Formula & Space group & Case & observed & Functional & Remark & Result \\
\hline
wurtzite BeO & - & point defect Y_Be & - & r2SCAN with HSE06 band edges & less sure for a partly filled d or f shell; the host's gap may be too narrow; the carriers probably lie mostly on the host's atoms; this method missed its lab check & charge-state transition level (−1/−2) referenced to the VBM 8.66 eV; charge-state transition level (−1/−2) under the CBM 0.90 eV \\
Si2ON2 & Cmc21 & point defect Fe_i & - & G0W0@r2SCAN + r2SCAN relaxation energies & a lower state may be missing; less sure for a partly filled d or f shell; an unsure finite-size correction; the host's gap may be too narrow; not converged with the cell's size; not checked against measurements & charge-state transition level (−2/−3) referenced to the VBM 6.67 eV \\
2H-WS2 & P63/mmc & Sc on W's site & - & G0W0@r2SCAN + r2SCAN+rVV10 relaxation energies & less sure for a partly filled d or f shell; a doubtful quasiparticle; not converged with the cell's size; not checked against measurements & charge-state transition level (0/−1) referenced to the VBM 0.18 eV \\
Sn on In's site beside a vacancy of Se in free-standing monolayer InSe & - & - & - & dielectric-dependent range-separated hybrid r2SCAN & such values missed their lab check & charge-state transition level (+1/0) referenced to the VBM 1.59 eV; charge-state transition level (+1/0) under the CBM 1.59 eV; vacuum-aligned ε(+1/0) -5.36 eV; charge-state transition level (0/−1) referenced to the VBM 2.13 eV; charge-state transition level (0/−1) under the CBM 1.05 eV; vacuum-aligned ε(0/-1) -4.82 eV \\
wurtzite GaN & P63mc & point defect Mg_Ga, ground-state configuration in each charge state & GaN (P63mc): defect level above the valence band 0.16 eV (for Mg, acceptor, Mg on Ga site) & DD-r2SCAN & not checked against measurements & charge-state transition level (0/−1) referenced to the VBM 0.40 eV; shift per unit pressure of the (0/-1) defect level measured from the valence band edge, ET − EV 1 meV/GPa; pressure coefficient of the (0/-1) transition level relative to the conduction band, as depth below the CBM 37 meV/GPa \\
wurtzite CdS & P63mc & point defect Na_i & CdS (P63mc): defect level below the conduction band 31.5 meV, or 0.0315 eV (for Na, interstitial donor), defect level below the conduction band 31.5 meV (for Na, donor, interstitial) & r2SCAN+rVV10 with HSE06 band edges + a hydrogenic model with r2SCAN's band mass & a lower state may be missing & charge-state transition level (+1/0) referenced to the VBM 2.20 eV; charge-state transition level (+1/0) under the CBM 0.03 eV \\
O on B's site beside a vacancy of N in free-standing monolayer h-BN & - & - & - & rev-vdW-DF2 & the same atoms are lower as another defect; such values missed their lab check & charge-state transition level (+1/0) referenced to the VBM -0.36 eV; vacuum-aligned ε(+1/0) -6.33 eV; charge-state transition level (0/−1) referenced to the VBM 4.03 eV; vacuum-aligned ε(0/-1) -1.94 eV \\
anatase TiO2 & I41/amd & (v_O + Al_Ti) complex, ground-state configuration in each charge state & - & HSE & not checked against measurements & charge-state transition level (+2/+1) referenced to the VBM 0.62 eV; shift per unit pressure of the (+2/+1) defect level measured from the valence band edge, ET − EV -14 meV/GPa; pressure coefficient of the (+2/+1) transition level relative to the conduction band, as depth below the CBM 13 meV/GPa \\
α-quartz SiO2 & P3221 & Pd on Si's site, net spin 1 μB at charge +1 and 2 μB at charge 0 & - & DD-r2SCAN & the spin is unsure; a lower state was found & charge-state transition level (+1/0) referenced to the VBM 2.12 eV; charge-state transition level (+1/0) under the CBM 8.46 eV \\
HfZrO4 & Cmmm & point defect Ta_i & - & DD-RSH-CAM & a lower state may be missing; spin-orbit coupling matters here, and is left out; less sure for a partly filled d or f shell; a charge may not be stable; the carriers may be the host's own; this method missed its lab check & charge-state transition level (−1/−2) referenced to the VBM 5.78 eV; charge-state transition level (−1/−2) under the CBM 0.67 eV; charge-state transition level (−2/−3) referenced to the VBM 5.96 eV; charge-state transition level (−2/−3) under the CBM 0.49 eV \\
β-Ga2O3 & C2/m & (C_O + C_O) complex, ground-state configuration in each charge state & - & HSE & its two charges lie on unlike sites or axes; not checked against measurements & charge-state transition level (+1/−1) referenced to the VBM 2.92 eV; shift per unit pressure of the (+1/-1) defect level measured from the valence band edge, ET − EV 4 meV/GPa; pressure coefficient of the (+1/-1) transition level relative to the conduction band, as depth below the CBM 42 meV/GPa \\
rock-salt MgO & - & point defect P_O, net magnetization 1 μB (q = +4), 0 μB (q = +3) & - & HISS & it has rearranged away from the named sites; one charge is never the lowest (negative U); an unsure charge correction; this method missed its lab check & charge-state transition level (+4/+3) referenced to the VBM 1.83 eV; charge-state transition level (+4/+3) under the CBM 5.98 eV \\